GaAlAsSb [P3m1], Cd substituting for Al, 1 in 9
functional: GGA-PBEsol
remark: doubtful
M_tot per cell: 0.002 Bohr magnetons
largest single-site spin moment (m_max): 0.000 Bohr magnetons